Computed values

compound & case & theory & remark & result \\
\hline
the reaction dmbd* → CH3C(CH)C(CH2)CH3* + H* on Ru(0001) & dmbd: 2,3-dimethylbutadiene & optB88-vdW//rev-vdW-DF2 & the same calculation in rev-vdW-DF2 missed its lab check & transition-state energy relative to the adsorbed reactant 0.27 eV; apparent activation energy relative to the gas-phase reactant -2.01 eV \\
SiHOH* fragmentation step giving OH* + SiH* on an Mo(111) slab & - & optB88-vdW//rev-vdW-DF2 & the same calculation in rev-vdW-DF2 missed its lab check & transition-state energy relative to the adsorbed reactant 0.38 eV \\